Computed values

Compound & Symmetry & System & Functional & Remark & Result \\
\hline
formation of Mo(HCOO)(OH)F$_{2}$ from MoO$_{2}$F$_{2}$ and HCHO via gas-phase addition & - & - & PW6B95-D3(BJ)//ωB97X-D3(BJ) & not checked against measurements & relative enthalpy of the triplet transition state for step 1 of 2 at 298 K (separated reactants = 0) 252.3 kJ/mol \\
Ag (metallic silver) & Fm$\bar{3}$m & free-standing [110] nanowire (d = 2.04 nm), 55 atoms per unit cell & PBEsol on rescaled r2SCAN geometries & this method missed its lab check on elements' work functions & work function 4.42 eV \\
H-Si(111) surface with each top Si atom singly terminated & - & etch step (*Si)3SiBr + Br2(g) → (*Si)2SiBr2 + *SiBr (Br2 breaking the Si-Si back bond), periodic slab with a lateral area of 1.15 nm² & rev-vdW-DF2//r2SCAN+rVV10 & r2SCAN+rVV10 missed its lab check on barriers; a lower path may exist & E$_{act}$ (adsorbed reactants → TS) 1.32 eV; E$_{TS}$ (relative to separated reactants) 0.97 eV; E$_{a}$,rev (from an intermediate) 0.25 eV; largest energy rise from any state to a later one on the reaction profile (overall barrier) 1.32 eV \\
gas-phase dissociative ionization e⁻ + Mo(O)EtCl → MoEtCl⁺ + O + 2 e⁻ & - & - & r2SCAN-D4//ωB97X-D3(BJ) & not checked against measurements; a ground state's spin is unsure & thermochemical threshold at 0 K 13.92 eV \\
amorphous oxide with a metal composition of In:Ga:Zn = 5:1:3 & - & In atom (bonded to 6 O; to 5 O without the defect; 3.03 Å from the defect) at interstitial H (charge -1; as a hydroxyl; nearest metals In at 2.4 Å, In at 2.6 Å, In at 2.6 Å, Ga at 2.7 Å and In at 3.0 Å) & LAK on r2SCAN geometries & such values missed their lab check, which had only other elements; a learned potential made the glass; the structure isn't a minimum in HSE06; it may ionize in a larger cell; metals trap two of the electrons, and in HSE06 such forms are almost never as stable as charge +1 & ¹¹⁵In NMR quadrupolar coupling parameter C_Q 346 MHz \\
gas-phase reaction Mo(MeCp)(CO)(NO) + cyclo[NHSiH2NHSiH2] → MoH(cyclo[NSiH2NHSiH2])(MeCp)(CO)(NO) & - & second reactant: a molecular model of a silazane ring of two Si; surface modeled: silicon nitride & PW6B95-D3(BJ)//ωB97X-D3(BJ) & not checked against measurements; a structure keeps a stray imaginary mode & reaction enthalpy ΔH$_{r}$ (298 K) -79.7 kJ/mol \\
amorphous Al2O3 with 7.2 OH per nm² & - & reaction [C5H7O2]* + AlMe2(OiPr) → Me* + [C5H7O2]AlMe(OiPr)* (AlMe2(OiPr) = isopropoxodimethylaluminium) at a full inhibitor layer of acetylacetone (enol) (bound by Hacac + OH* → C5H7O2* + H2O; 3.6 per nm²), 1.11 nm² cell, gas at 10 Pa & transition-state theory on optB88-vdW//r2SCAN+rVV10 & not checked against measurements; a higher saddle may lie on the way; an unconfirmed saddle; one patch of a glass that a learned potential made; the slab has a lower form; with estimated vibrations & log10[k(250 °C)/s⁻¹] for the adsorbed precursor state reacting -9.6 \\
gaseous Rh(OMe)⁺ & - & doublet, rearranged, cation of: methoxorhodium & ωB97X-D3(BJ) & - & distance between Rh and O 2.019 Å \\
surface-fluorinated monoclinic HfO$_{2}$($\bar{1}$11) (F coverage: 18.3 atoms/nm²) & - & reaction Hf(NH3)2* + 4 F* → Hf vacancy + HfF4(NH3)2(g) at a top Hf atom (originally bonded to already come out onto the surface, 6.3 Å from its site, and has 6 F), 1.31 nm² supercell with the surface rebuilt & rev-vdW-DF2//r2SCAN+rVV10 & not checked against measurements; the surface has many rebuilt forms, and lower ones may exist; the surface is metastable, as it has a lower form & E$_{des}$ of the etch product 3.19 eV \\
an adlayer of AlCl on Pt(111) & - & 1.29 nm² cell & r2SCAN+rVV10//rev-vdW-DF2 & not checked against measurements & average chemisorption or physisorption energy per adsorbate at 0.8 per nm², negative if bound -4.53 eV; average chemisorption or physisorption energy per adsorbate at 3.1 per nm², negative if bound -4.51 eV; average chemisorption or physisorption energy per adsorbate at 4.7 per nm², negative if bound -4.48 eV; average chemisorption or physisorption energy per adsorbate at 6.2 per nm², negative if bound -4.47 eV; average chemisorption or physisorption energy per adsorbate at 7.8 per nm², negative if bound -4.42 eV; average chemisorption or physisorption energy per adsorbate at 10.9 per nm², negative if bound -3.93 eV \\
4H-SiC(0001) surface functionalized with one OH at each top-layer Si site & - & F atom (bonded to Si of the surface; accepting an H bond from O) of reacted F2 (split into F (on Si) and HF (with H from the slab, with no bond to the surface)), surface coverage 1.02 nm⁻² & PBEsol ΔSCF on r2SCAN+rVV10 geometries & not checked against measurements; an idealized termination; other products may be lower & BE(F 1s) − BE(F 1s, F bonded to F in F$_{2}$ gas) -6.04 eV \\
amorphous oxide with a metal composition of In:Ga:Zn = 2:1:1 & - & O atom (of a hydroxyl; neighbours Zn at 1.97 Å (which has 4 O), In at 2.23 Å (6 O), In at 2.30 Å (5 O); H at 0.987 Å; 0.99 Å from the defect) at interstitial H (charge -1; as a hydroxyl; nearest metals Zn at 2.5 Å, Ga at 2.8 Å, In at 2.8 Å, In at 3.0 Å and In at 3.0 Å) & DFT (r2SCAN) & not checked against measurements; a learned potential made the glass; it may ionize in a larger cell; metals trap two of the electrons, and in HSE06 such forms are almost never as stable as charge +1; without the cell's charged background, about 0.2 eV higher per unit of positive charge; with the core hole its sign may differ & initial-state O 1s core-level shift (CLS) from the mean O binding energy in the defect-free film 0.22 eV; initial-state ΔBE(O 1s) vs. the same atom without the defect 0.03 eV \\